DFT results

According to DFT-PBEsol, a (110) film of Ir2Co (about 9 Å thick ({100} on the underlying cubic axes)) has an electron work function of 5.46 eV.
At the HSEsol level, the (10-10) surface of NbCrSi in P-62m (11.4 Å film) (remark: doubtful) shows an electron work function of 4.15 eV.
At the r2SCAN+SOC level, the (100) surface of WP2 (tungsten diphosphide) in C2/m (thickness t = 11.1 Å) shows an electron work function of 4.77 eV.
According to rVV10, a sheet of Nb2WS4Se2 in Cm (2 layers) (remark: doubtful) has an electron work function of 6.05 eV.